| Compound | Symmetry | Functional | Result |
|---|---|---|---|
| NdPtIn | P-62m | r²SCAN | NN Pt–In separation 2.80 Å; NN Nd–Pt separation 3.08 Å |
| Sr3IO6 | R-3 | r²SCAN | NN I–O separation 1.89 Å; NN Sr–O separation 2.41 Å |
| Fr2NaGaF6 | R-3m | r²SCAN | NN Ga–F separation 1.90 Å; NN Na–F separation 2.32 Å; NN Fr–F separation 3.16 Å |
| Na3Sr3Sb2P | P-62m | r²SCAN+rVV10 | NN Na–P separation 3.01 Å; NN Na–Sb separation 3.17 Å; NN Sr–P separation 3.19 Å |
| LaInSn2 | P4/mmm | r²SCAN | NN In–Sn separation 3.38 Å; NN La–Sn separation 3.38 Å |
| NiPd5 | R32 | r²SCAN | shortest Pd–Pd distance 2.70 Å; NN Ni–Pd separation 2.71 Å |
| La5Ga2Bi2 | Cmce | r²SCAN+rVV10 | shortest Ga–Ga distance 2.80 Å; NN La–Ga separation 3.26 Å; NN La–Bi separation 3.35 Å |
| NdVGe3 | P6_3/mmc | r²SCAN | shortest Ge–Ge distance 2.54 Å; NN V–Ge separation 2.56 Å; NN Nd–Ge separation 3.12 Å |
| AgZn2MnSe4 | I-42m | r²SCAN | NN Zn–Se separation 2.45 Å; NN Mn–Se separation 2.47 Å; NN Ag–Se separation 2.61 Å |
| Ti6Al7 | R-3m | r²SCAN | shortest Ti–Ti distance 2.36 Å; shortest Al–Al distance 2.53 Å; NN Ti–Al separation 2.84 Å |
| SrCa2LaIn4 | R-3m | r²SCAN | NN La–In separation 3.36 Å; NN Ca–In separation 3.37 Å; NN Sr–In separation 3.41 Å |
| Li4BeO3 | Cc | r²SCAN | NN Be–O separation 1.54 Å; NN Li–O separation 1.87 Å |
| AgBiBr4 | P2/m | r²SCAN+rVV10 | NN Ag–Br separation 2.83 Å; NN Bi–Br separation 2.84 Å |
| CuCoIrO6 | P-1 | r²SCAN+U | NN Co–O separation 1.87 Å; NN Ir–O separation 1.87 Å; NN Cu–O separation 1.96 Å |
| Ca3ScZr2As6 | C2/m | r²SCAN | NN Zr–As separation 2.75 Å; NN Sc–As separation 2.76 Å; NN Ca–As separation 2.95 Å |
| KB4O6F | Cc | r²SCAN | NN B–O separation 1.34 Å; NN B–F separation 1.43 Å; NN K–O separation 2.59 Å |
| YNi5Si2 | Immm | r²SCAN | NN Ni–Si separation 2.21 Å; NN Y–Si separation 2.91 Å |
| MgAl5 | P1 | r²SCAN | shortest Al–Al distance 2.79 Å; NN Mg–Al separation 2.88 Å |
| In2SnSb3 | Cc | r²SCAN+rVV10 | NN In–Sb separation 2.82 Å; NN Sn–Sb separation 2.86 Å |
| Ca2Ti6O11N2 | Cm | r²SCAN | NN Ti–O separation 1.81 Å; NN Ti–N separation 1.84 Å; NN Ca–O separation 2.42 Å |
| Zn(NO3)2 | R3 | r²SCAN+rVV10 | NN N–O separation 1.25 Å; NN Zn–O separation 2.11 Å |
| CaLaNiIr | Amm2 | r²SCAN | NN Ni–Ir separation 2.43 Å; NN La–Ni separation 2.99 Å; NN Ca–Ir separation 3.01 Å |
| KLi6SbO6 | R-3m | r²SCAN | NN Li–O separation 1.94 Å; NN Sb–O separation 2.02 Å; NN K–Li separation 2.95 Å |
| ZrMnGe2 | Pbam | r²SCAN | shortest Ge–Ge distance 2.48 Å; NN Mn–Ge separation 2.48 Å; NN Zr–Ge separation 2.76 Å |